{"formula": "AgGeF₅", "sg": "I4̄", "xc": "an independent-particle absorption spectrum (r²SCAN+rVV10, shifted to HSE06's gap)", "electronic permittivity by independent particles": 2.27, "Abbe number": 64.4, "spread of the onset of absorption between polarisations [eV]": 0.73, "theoretical height of the onset of absorption above the band gap [eV]": 0.54}